DFT (PBE) predicts that Cs2SnBr2I4 (I4/mmm) (remark: doubtful) has a hole mass (harmonic mean over directions) of 0.919 m_e.

mBJ predicts that trigonal TiZrHfPb<sub>3</sub>O<sub>9</sub> (P3m1) has a hole mass (harmonic mean over directions) of 0.774 m_e.

DFT (PBEsol) predicts that monoclinic AlGaInN<sub>3</sub> (P2<sub>1</sub>) has a hole mass (harmonic mean over directions) of 0.457 m_e, a shear modulus (Hill average) of 90.28 GPa, a Young's modulus (Hill average) of 230.9 GPa, a highest zone-centre vibration of the computed cell of 691.8 cm⁻¹, a Poisson's ratio (Hill average) of 0.279 and a Vickers hardness (empirical estimate) of 13.63 GPa.

DFT (PBEsol) predicts that MgSiO3 (R3c) has a hole mass (harmonic mean over directions) of 1.759 m_e, a shear modulus (Hill average) of 149.3 GPa, a Young's modulus (Hill average) of 369.2 GPa, an elastic constant C11 of 475.5 GPa and an elastic constant C12 of 158.9 GPa. When MgSiO3 (perovskite, Pnma) is measured, the shear modulus is 184.2 GPa (298 K, Voigt-Reuss-Hill average). When MgSiO3 (phase not stated) is measured, the Young's modulus is 90 GPa (ceramic).